Formula, System, Functional, Remark, Result
"short-circuit capacitor model of (001) HfO2 in the monoclinic P21/c structure, contacted on both sides by TaN(111) with Ta termination", "8 cation planes thick, clamped to the polar phase's lattice, twofold axis a along the polar phase's long axis, rock-salt TaN strained to fit the film, abrupt single-domain model", r2SCAN+rVV10, not checked against measurements, "zero-field out-of-plane polarisation of the structure at the film centre, referenced to the cubic fluorite phase 0.0 μC/cm2; electric displacement field at the center of the film 0.0 μC/cm2; strain normal to the interface at the film's mid-thickness, taking bulk with the same in-plane lattice as zero 0.2 %"
(111)-oriented polar orthorhombic Hf0.5Zr0.5O2 (space group Pca2_1) between short-circuited (0001)-oriented ruthenium electrodes, "6-cation-plane ordered-alloy film, hcp Ru electrodes strained to the film's in-plane lattice, abrupt monodomain model, P referenced to cubic fluorite, top electrode's interfacial plane replaced by Al, polarization directed toward the top interface", r2SCAN+rVV10, not checked against measurements, "zero-field out-of-plane polarisation of the structure at the film centre, referenced to the cubic fluorite phase 28.7 μC/cm2; electric displacement field at the center of the film 27.6 μC/cm2; strain normal to the interface at the film's mid-thickness, taking bulk with the same in-plane lattice as zero 0.1 %; mean out-of-plane polar shift between the cation and anion sublattices in the bulk 0.17 Å"